{"compound": "TaMnFeSn", "space_group": "F4̄3m", "method": "PET-OMat-S (machine-learned potential)", "lowest optical phonon frequency at Γ (imaginary shown as negative) [1/cm]": 153.8}
{"compound": "Sr₂AlTaO₆", "space_group": "I4/m", "method": "DFT-PBEsol", "remark": "without LO-TO splitting", "highest Γ-point phonon frequency [1/cm]": 856}
{"compound": "LaAgSi", "space_group": "I4₁md", "system": "+2.4% (001) biaxial strain", "method": "DFT-PBEsol", "density of states N(E) averaged over approximately EF ± 0.2 eV [states/eV per atom]": 0.817, "E_strain [meV atom⁻¹]": 9.011, "avg. in-plane stress (+ = tension) [GPa]": 2.549}
{"compound": "Pd₂Ni₄ZnCd₅", "space_group": "I4/mmm", "system": "3 GPa", "method": "HSE12s", "volume per atom [A^3/atom]": 14.7}